r²SCAN+rVV10 predicts that P63/mcm Ti5Si3(10-10) on F-43m BN(110) (remark: this method failed a lab check: work of separation) has a work of separation (WoS) of 3.08 J/m².

r²SCAN+rVV10 gives P-3m1 Ge2Sb2Te5(0001) on R-3c TeO3(01-12) a work of separation (WoS) of 1.12 J/m², a minimum atom–atom distance between film and substrate of 1.96 Å and an interface dipole potential of -4.13 eV.

r²SCAN+rVV10 predicts that TmAu(111) grown on BaMg2As2(0001) (remark: this method failed a lab check: work of separation) has a work of separation (WoS) of 1.50 J/m².

r²SCAN+rVV10 predicts that tetragonal HfO2(100) grown on Ag4SiO4(111) has a work of separation (WoS) of 1.52 J/m², a minimum atom–atom distance between film and substrate of 2.05 Å and an interface dipole potential of -0.90 eV.